Calculated properties

Compound & Case & Method & Remark & E_ads before reaction (negative = bound) [eV] & Reaction energy with the separated reactants as the zero of energy [eV] \\
\hline
Si(100)-(2×1) bearing one H and one OH per dimer, with the OH groups lined up along one side of the row & etch step (*Si)2(*SiH)Si(OH) + HF(g) → (*Si)2SiF(OH) + *SiH2 (HF breaking the Si-Si dimer bond), 1.18 nm² supercell & ωB97M-V//r²SCAN+rVV10 & not checked against measurements & -0.66 & -1.58 \\